We ran hybrid DFT (HSE06) on a neutral Li interstitial in TaSi3C4 (space group Amm2) (32-atom cell) and found that its average DOS within approximately ±0.4 eV of the Fermi level is 0.194 states/eV per atom.
When the In_Ag defect (site 6 of 6) in Ag₂Cu (space group #156) (sublattice concentration 1/24) is calculated with HISS, the average DOS within approximately ±0.4 eV of the Fermi level is 0.240 states/eV per atom.
When TaNiAl₆ (space group #5) is calculated with TM, the average DOS within approximately ±0.4 eV of the Fermi level is 0.343 states/eV per atom.
When the Zn_Ge defect in V₆GeSb (space group #200) (sublattice concentration 1/4) is calculated with DFT-PBEsol, the average DOS within approximately ±0.4 eV of the Fermi level is 1.223 states/eV per atom.
We ran HISS+SOC on Nb₃WS₈ (space group #8) and found that its average DOS within approximately ±0.4 eV of the Fermi level is 0.450 states/eV per atom.
We ran hybrid DFT (HSE06) on the Si_Ga defect in Mg₈Ga (space group #139) (sublattice concentration 1/8) and found that its average DOS within approximately ±0.4 eV of the Fermi level is 0.329 states/eV per atom.
When ordered TiPdNiIn₀.₅Al₀.₅ (space group #115) is calculated with r²SCAN-L, the average DOS within approximately ±0.4 eV of the Fermi level is 0.770 states/eV per atom.
When the V_Au⁰ defect (next to 3 Au, 3 In and 6 Pd) in Pd₄Au₃In₂ (space group #12) (36 atoms per supercell) is calculated with DFT-PBEsol, the average DOS within approximately ±0.4 eV of the Fermi level is 0.376 states/eV per atom.
When Sr3Al2Si2 (space group C2/m) is calculated with r²SCAN+SOC, the average DOS within approximately ±0.4 eV of the Fermi level is 0.288 states/eV per atom.
When the Sb_W defect in D019 WIr₃ (16.7% Sb substitution) is calculated with MS-B86bl, the average DOS within approximately ±0.4 eV of the Fermi level is 0.516 states/eV per atom.
When Sn substituting for As (5-fold site) in La2Pd4As3Te (space group C222) (1 in 9) is calculated with DFT-PBEsol, the average DOS within approximately ±0.4 eV of the Fermi level is 0.451 states/eV per atom.
When the Ru_W⁰ defect in WMoRuRh (space group #47) (32 atoms per supercell) is calculated with DFT (r2SCAN), the average DOS within approximately ±0.4 eV of the Fermi level is 0.731 states/eV per atom.
When the B_C defect (next to 1 Cr and 5 Ti) in CrTi₃C₂N₂ (space group #99) (sublattice concentration 1/8) is calculated with DFT (r2SCAN), the average DOS within approximately ±0.4 eV of the Fermi level is 0.198 states/eV per atom, the net μ_spin per cell is 0.038 μ_B and the maximum spin magnetic moment on a single atom is 2.485 μ_B.
When Rh₂Cu (space group #164) is calculated with DFT (r2SCAN), the average DOS within approximately ±0.4 eV of the Fermi level is 1.152 states/eV per atom.
When Co₃Al₂Si (space group #123) is calculated with DFT-PBEsol, the average DOS within approximately ±0.4 eV of the Fermi level is 0.510 states/eV per atom, the near-EF spin polarization is 13.51 % and the maximum spin magnetic moment on a single atom is 0.503 μ_B.
We ran r²SCAN+SOC on Al substituting for Pt in Mg4PtSi2 (space group R-3m) (1 in 4) and found that its average DOS within approximately ±0.4 eV of the Fermi level is 0.276 states/eV per atom.
We ran BEEF-vdW on a neutral Mn-on-Fe antisite in MnFeSi2 (space group P4/mmm) (32-atom cell) and found that its average DOS within approximately ±0.4 eV of the Fermi level is 0.674 states/eV per atom, its near-EF spin polarization is -18.17 %, its net μ_spin per cell is 4.319 μ_B and its maximum spin magnetic moment on a single atom is 1.414 μ_B.
We ran hybrid DFT (HSE06) on BaIn₄Ge₂ (space group #136) and found that its average DOS within approximately ±0.4 eV of the Fermi level is 0.421 states/eV per atom.
When the B_C defect (next to 3 Mo and 3 Zr) in Zr₂TiMoC₄ (space group #160) (sublattice concentration 1/16) is calculated with hybrid DFT (HSE06), the average DOS within approximately ±0.4 eV of the Fermi level is 0.178 states/eV per atom.
We ran DFT-PBEsol on the Mg_Ca defect in ordered Ba₀.₅Ca₀.₅PtGa (space group #164) (sublattice concentration 1/4) and found that its average DOS within approximately ±0.4 eV of the Fermi level is 0.580 states/eV per atom.
When Ca₅AuSi₂ (space group #69) is calculated with r²SCAN+rVV10+SOC, the average DOS within approximately ±0.4 eV of the Fermi level is 0.541 states/eV per atom.
We ran DFT (r2SCAN) on Ba₃MgAg₂ (space group #123) and found that its average DOS within approximately ±0.4 eV of the Fermi level is 0.866 states/eV per atom.
We ran DFT (r2SCAN) on Cs₂Mo₃As₃ (space group #187) and found that its average DOS within approximately ±0.4 eV of the Fermi level is 0.519 states/eV per atom.
When GdAuCu₄ (space group #216) is calculated with DFT-PBEsol, the average DOS within approximately ±0.4 eV of the Fermi level is 0.495 states/eV per atom, the near-EF spin polarization is -10.28 % and the maximum spin magnetic moment on a single atom is 6.994 μ_B.